DFT results

[DFT-PBEsol] BaLa2RuO6 (space group R-3), neutral antisite Ba on the La sublattice, relative to the pure elements, supercell of 40 atoms: defect formation energy = 1.74 eV
[DFT (r2SCAN)] Zr3Ti3NiSb2 (space group P31m), neutral antisite Ni on the Sb sublattice, relative to the pure elements, supercell of 27 atoms: defect formation energy = 2.23 eV
[rVV10] VAl2Cl8 (space group C2/c), neutral Al vacancy, relative to the pure elements, supercell of 44 atoms: defect formation energy = 3.26 eV
[hybrid DFT (HSE06)] La2Ni4AlP3 (space group P-4m2), neutral P vacancy (4-fold site), 30-atom cell, from the pure elements (remark: doubtful: it includes the strain energy of another functional's geometry): defect formation energy = 3.53 eV
[BEEF-vdW] Rh4Cu2B3 (space group Amm2), neutral antisite B on the Rh sublattice (site 3 of 4), relative to the pure elements, supercell of 36 atoms (remark: doubtful: it includes the strain energy of another functional's geometry): defect formation energy = 3.42 eV
[DFT (LDA)] Ag3Al5 (space group P1), neutral Al vacancy (site 5 of 5), Ag-rich environment, 32 atoms per supercell (remark: doubtful: it includes the strain energy of another functional's geometry): defect formation energy = 1.04 eV
[MACE-MPA-0 (machine-learned potential)] alumina (space group P6_3/mmc), neutral Al vacancy (5-fold site), Al-rich environment, 40 atoms per supercell: defect formation energy = 11.20 eV
[DFT-PBEsol] ScAgCr2O8 (space group I-4m2), neutral O vacancy (2-fold site), relative to the pure elements, supercell of 36 atoms: defect formation energy = 2.22 eV
[DFT-PBEsol] Ba3CaIr2O9 (space group P-3m1), neutral N interstitial defect, relative to the pure elements, supercell of 30 atoms (remark: doubtful): defect formation energy = 2.56 eV
[r2SCAN+D3(BJ)-ATM] FrSbO3 (space group P-1), neutral Fr vacancy, relative to the pure elements, supercell of 30 atoms (remark: doubtful: it relaxed to a cell whose proportions differ from the given one's by over 8%): defect formation energy = 4.86 eV
[r2SCAN+rVV10] SrCo2GeN (space group Cmcm), neutral antisite Co on the Ge sublattice, relative to the pure elements, supercell of 30 atoms (remark: doubtful: it includes the strain energy of another functional's geometry): defect formation energy = 0.84 eV
[MS1] MgCdHg2Se4 (space group P3m1), neutral Mg vacancy, 32-atom cell, from the pure elements (remark: doubtful: it includes the strain energy of another functional's geometry): defect formation energy = 4.78 eV
[DFT-PBEsol] In6P2AsSb3 (space group Pm), neutral Sb-on-In antisite (site 6 of 6), 24-atom cell, from the pure elements: defect formation energy = 1.30 eV
[hybrid DFT (HSE06)] HfSnO4 (space group I-4m2), neutral O vacancy (next to 1 Hf and 2 Sn), 30-atom cell, from the pure elements (remark: doubtful: it includes the strain energy of another functional's geometry): defect formation energy = 4.72 eV
[DFT-PBEsol] sodium hexafluorogallate (space group R-3), neutral F interstitial, relative to the pure elements, supercell of 30 atoms: defect formation energy = 0.78 eV
[hybrid DFT (HSE06)] Au2Zn2In (space group I4/mmm), neutral antisite Au on the Zn sublattice, relative to the pure elements, supercell of 25 atoms (remark: doubtful: it includes the strain energy of another functional's geometry): defect formation energy = 0.26 eV
[DFT (r2SCAN)] Mg4La3 (space group I4/mmm), neutral La vacancy (next to 8 La and 4 Mg), La-rich environment, 35 atoms per supercell: defect formation energy = 1.38 eV
[DFT (r2SCAN)] MgRhCu2 (space group P4/mmm), neutral Mg vacancy, 32-atom cell, from the pure elements: defect formation energy = 2.70 eV
[PET-OMat-S (machine-learned potential)] SrIn5 (space group F-43m), neutral Sr vacancy, In-rich environment, 24 atoms per supercell: defect formation energy = 0.82 eV
[hybrid DFT (HSE06)] Cu2AsO4 (space group I4_1/amd), neutral Cu vacancy, relative to the pure elements, supercell of 28 atoms (remark: doubtful: it includes the strain energy of another functional's geometry): defect formation energy = -0.85 eV
[DFT (r2SCAN)] ScInAlN3 (space group P2/m), neutral N vacancy (next to 1 Al, 3 In and 2 Sc), relative to the pure elements, supercell of 48 atoms: defect formation energy = 2.93 eV
[DFT (LDA)] InGaPSb (space group I2_12_12_1), neutral antisite P on the Ga sublattice, relative to the pure elements, supercell of 32 atoms (remark: doubtful: it includes the strain energy of another functional's geometry): defect formation energy = 1.89 eV
[r2SCAN+SOC] Mg5PtZn4 (space group P4/mmm), neutral antisite Pt on the Zn sublattice (8-fold site), relative to the pure elements, supercell of 40 atoms (remark: doubtful: it includes the strain energy of another functional's geometry): defect formation energy = -1.75 eV
[DFT (r2SCAN)] In3Al2NP4 (space group Cm), neutral P vacancy (next to 2 Al and 2 In), relative to the pure elements, supercell of 30 atoms: defect formation energy = 3.07 eV
[AM05] ScNi2Zn (space group P4/mmm), neutral antisite Zn on the Ni sublattice, relative to the pure elements, supercell of 32 atoms (remark: doubtful: it includes the strain energy of another functional's geometry): defect formation energy = 0.53 eV
[DFT-PBEsol] MgCdZnS3 (space group Cm), neutral H interstitial defect, relative to the pure elements, supercell of 36 atoms: defect formation energy = 2.03 eV
[DFT (LDA)] Nb4WCr3N4 (space group Amm2), neutral N vacancy (site 3 of 3), relative to the pure elements, supercell of 24 atoms (remark: doubtful: it includes the strain energy of another functional's geometry): defect formation energy = 3.45 eV
[DFT-PBEsol] Ca2LuSbO6 (space group R-3), neutral O vacancy, relative to the pure elements, supercell of 40 atoms: defect formation energy = 3.97 eV
[MACE-MPA-0 (machine-learned potential)] MnCo2Ge (space group P4/mmm), neutral antisite Co on the Ge sublattice, relative to the pure elements, supercell of 32 atoms: defect formation energy = 0.92 eV
[hybrid DFT (HSE06)] BaYCo4P4 (space group P4/mmm), neutral N interstitial defect, relative to the pure elements, supercell of 40 atoms (remark: doubtful: it includes the strain energy of another functional's geometry): defect formation energy = -2.33 eV
[DFT-PBEsol] MgScZr (space group P4/nmm), neutral Zr-on-Sc antisite, 24-atom cell, from the pure elements: defect formation energy = 0.12 eV
[DFT (r2SCAN)] TaNbAsP (space group Pc), neutral P vacancy (next to 4 Nb and 2 Ta), relative to the pure elements, supercell of 32 atoms: defect formation energy = 4.71 eV